Simulation summary

Compound & Symmetry & Theory & Energy separation between the two highest valence bands [eV] \\
\hline
PdCs$_{2}$H$_{6}$ & Fm$\bar{3}$m, No. 225 & r²SCAN & 0.00 \\
Ag$_{4}$I$_{3}$Br & I$\bar{4}$2m, No. 121 & r²SCAN+rVV10 & 0.00 \\
Ga$_{2}$Cs$_{4}$Se$_{5}$ & P$\bar{1}$, No. 2 & r²SCAN+rVV10 & 0.00 \\
C$_{16}$H$_{12}$FIO$_{2}$S & P$\bar{1}$, No. 2 & r²SCAN+rVV10 & 0.08 \\